First-principles data

We ran transition-state theory on optB88-vdW//r2SCAN+rVV10 (no better than guessing on published processes) on the initial uptake of bis(tert-butylimido)bis(dimethylamido)molybdenum with no inhibitor on a-MoO3 vs. a-SiO2 substrate pair (the former modeling Mo native oxide with 4.1 OH/nm², the latter with 4.1 OH/nm²) (p_precursor = 10 Pa) (remark: r2SCAN+rVV10 missed its lab check on sticking probabilities; first steps on ideal surfaces, not a film's selectivity; one patch of a glass that a learned potential made; the slab has a lower form; this approach missed its lab check on selectivity; uptake on SiO2 may be too high; uptake on oxidised Mo may be too high) and found that its log10 of the uptake rate on oxidised Mo over that on SiO2 (150 °C) is 0.0, its log10 of the uptake rate on oxidised Mo over that on SiO2 (250 °C) is 0.0 and its log10 of the uptake rate on oxidised Mo over that on SiO2 (350 °C) is 0.0.